Computed values

[LDA] Pb4SSe2Te (space group P4/mmm, no. 123), -0.5% equibiaxial strain in (001): atomic volume = 27.5 Å3/atom